Calculated properties

crystal & space group & case & theory & remark & result \\
\hline
In2TeP & R-3m, no. 166 & - & DFT-LDA & - & average DOS within approximately ±0.4 eV of the Fermi level 0.260 states/eV per atom \\
Cr2AlB2 & Cmmm, no. 65 & Ga at the Al position, under +1% of biaxial strain in the (100) plane (on the ordered crystal's own axes), 1 in 5 & DFT (PBEsol) & - & unit cell dimension a 2.892 Å; b 11.09 Å; lattice parameter c 2.930 Å; ⟨d⟩ from the doped site to its 2 NNs 2.303 Å; relative change in mean atomic volume 0.024 % \\
TiPdGe & P-62m, no. 189 & (10-10) face, 7.6 Å film & r2SCAN meta-GGA & - & average DOS within approximately ±0.2 eV of the Fermi level 0.631 states/eV per atom \\
tantalum monophosphide & P-6m2, no. 187 & (11-20) face, 6.6 Å film & r2SCAN meta-GGA & doubtful: it includes the strain energy of another functional's geometry & surface energy γ 2.66 J m-2 \\